Calculated properties

| Compound | Space group | Case | Method | Result |
|---|---|---|---|---|
| CuRb3O2 | P21/c | - | r2SCAN+U | shear modulus 10 GPa; Young's modulus 28 GPa |
| Sc6Ir2O | P21/c | - | r²SCAN | bulk modulus 96 GPa |
| VMnCuO4 | Cmcm | - | Meep, on r2SCAN+U with the gap of HSE06 | wire-grid extinction ratio at 248 nm 22.4 dB; wire-grid transmittance at 248 nm 50 % |
| PdTe5 | P2/m | - | r²SCAN | formation energy -0.13 eV per atom |
| AlMgAgTe3 | Cm | - | DD-r2SCANH with spin-orbit coupling | theoretical band gap 1.98 eV |
| MnRbO2 | P-1 | (110) surface plane | r²SCAN | surface energy 0.40 J/m² |
| CaHf15O31 | P1 | - | r²SCAN | bulk modulus 203 GPa |
| Ag2InGaTe4 | I-4 | - | r2SCAN+rVV10 | magnetic moment 0.00 μB per atom |
| CuNi4La2Sb3 | P-4m2 | - | r2SCAN, from the optical spectrum | plasma energy of the free electrons 3.17 eV |
| Zn3NiSr4 | Pmm2 | - | r2SCAN, for the best-conducting or the mean polarisation | energy of the lowest plasmon for the best-conducting or the mean polarisation 9.69 eV |
| AlFeCa2O5 | Ima2 | - | r2SCAN+U, with HSE06's ε∞ | highest vibration at Γ, with the longitudinal shift 892 cm⁻¹ |
| Ga2Pb2S5 | Pna21 | - | r²SCAN | volume 24.8 Å³ per atom |